[r2SCAN on HSE06 geometries] monoclinic HfO2 (P21/c), N on O's site next to Ta on Hf's site, charge +1, spin 1/2, on the O site with 3 Hf at a mean 2.08 Å, about C1 symmetry, nucleus: N with 1 Ta at 2.02 Å and 2 Hf at 2.16 to 2.22 Å, part of the defect and with the most spin (remark: this charge is never the stable one): ¹⁴N NQCC = 6.08 MHz, atomic spin population (Voronoi partitioning) = 0.810 electrons
[r2SCAN on HSE06 geometries] aluminum nitride, yttrium substituting for aluminum complexed with interstitial nitrogen, charge +2, spin 1/2, about C1 symmetry, nucleus: N with 4 Al at 1.86 to 1.89 Å, 2.69 Å from the atom with the most spin: ¹⁴N NQCC = 0.32 MHz, atomic spin population (Voronoi partitioning) = 0.055 electrons
[r2SCAN on HSE06 geometries] bixbyite In2O3 (Ia-3), N on O's site next to Zn on In's site, charge +1, spin 1/2, on the In site with 6 O at a mean 2.19 Å, about C1 symmetry, nucleus: N with 1 O at 1.37 Å and 2 In at 2.27 to 2.29 Å, part of the defect and with the most spin: ¹⁴N NQCC = -5.69 MHz, atomic spin population (Voronoi partitioning) = 0.657 electrons
[DD-PBE0 on HSE06 geometries] boron nitride (F-43m, #216), magnesium substituting for boron complexed with a hydrogen interstitial, charge +1, spin 1/2, about Cs symmetry, nucleus: N with 3 B at 1.52 Å and 1 Mg at 1.86 Å, with the most spin (remark: probably depends on the cell's size; the sign means little, as η is near 1): ¹⁴N NQCC = 0.16 MHz